Calculated properties

TiMoSiGe in P3m1, 1 + 1 superlattice by DFT-PBE => ΔH_f -0.30 eV atom⁻¹
BaSrF4 in P4/mmm, 1 + 1 superlattice by DFT-PBE => cell volume per atom 18.6 Å^3/atom
ScInAlN3 in Cm, no. 8 by DFT-PBE => computed E_g 1.74 eV
BaCaNCl in R3m, no. 160 by DFT-PBE => cell volume per atom 23.4 Å^3/atom
wurtzite GaP by DFT-PBE => m_h* (harmonic average over directions) 0.241 m_e [observed: GaP (phase not stated): hole mass 0.6 m_e (4 K)]
PdAuSn4Bi4 in P2221, no. 17, 2 + 2 superlattice by DFT-PBE => density of electronic states g(E) within roughly 0.4 eV on either side of the Fermi level 0.475 states/eV per atom
CdI2, ultrathin sheet, two layers, parallel, I over Cd by DFT-r2SCAN => IP 6.58 eV
ordered GaSe0.5S0.5, ultrathin sheet, two layers, turned 180°, S over a hollow by DFT (LDA) (remark: doubtful) => electron affinity 3.93 eV
BaSrZn2N2F2 in P21/m, 2 + 2 superlattice by DFT-PBE => mass density 5.585 g/cm3, average nearest-neighbor distance ⟨d_NN⟩ 2.297 Å, lattice constant a 7.574 Å, b-axis length 3.780 Å, unit-cell parameter c 8.762 Å, β angle of the conventional unit cell 91.25 °
TaWMo2As2P2 in Pmm2, no. 25, 2 + 2 superlattice by SevenNet-l3i5 (machine-learned potential) => cell volume per atom 15.8 Å^3/atom
Zn2PBr, ultrathin sheet by PBE+D3(BJ) => ΔH_f -0.35 eV atom⁻¹
ordered LiCl0.5Br0.5 in Pmc21, no. 26 by DFT-HSE06 => computed E_g 6.51 eV
SnBiSbTe4, ultrathin sheet, two layers, turned 180°, Te over a deeper Te by PW91 (remark: doubtful) => IP 4.85 eV
ordered AgGaSe0.5S0.5Te in P3m1, no. 156, 1 + 1 superlattice by DFT-PBE => density of electronic states g(E) within roughly 0.4 eV on either side of the Fermi level 0.369 states/eV per atom
Sn2Si2CGe3 in Pmm2 by DFT-r2SCAN => computed E_g 0.00 eV
CsKSn2P2 in P3m1, 2 + 2 superlattice by DFT (LDA) => m_h* (harmonic average over directions) 0.300 m_e